First-principles data

DFT (PBEsol) predicts that MnPt₂Zn₈(001) (space group Immm, No. 71) (t_film = 10.5 Å) (remark: not the ground state) has a surface energy of 1.61 J/m2.
N12 predicts that Au₅CuSn₄(110) (space group I4, No. 79) (t_film = 5.9 Å) (remark: doubtful: it includes the strain energy of another functional's geometry) has a surface energy of 0.41 J/m2.
DFT-LDA gives Ag₄Al₃(112̄0) (space group R3m, No. 160) (t_film = 4.4 Å) (remark: doubtful: it includes the strain energy of another functional's geometry) a surface energy of 1.40 J/m2.
HSE06 hybrid DFT gives the (110) surface of Mg4Sc5Al (space group P4/mmm) (5.0 Å film) (remark: doubtful: it includes the strain energy of another functional's geometry) a surface energy of 1.15 J/m2.
DFT (PBEsol) gives AlCu₅Zn₂(100) (space group I4/mmm, No. 139) (t_film = 5.6 Å) a surface energy of 1.64 J/m2.
MACE-MPA-0 (machine-learned potential) gives S₂Zr₅(001) (space group C2/c, No. 15) (t_film = 15.9 Å) a surface energy of 1.40 J/m2.
BEEF-vdW predicts that the (110) surface of Cu3BiS4 (space group Pmn21) (9.9 Å film) (remark: doubtful: it includes the strain energy of another functional's geometry) has a surface energy of 0.26 J/m2.
HSE06 hybrid DFT predicts that InPt₄(100) (space group I4/m, No. 87) (t_film = 6.3 Å) (remark: doubtful: it includes the strain energy of another functional's geometry) has a surface energy of 1.69 J/m2.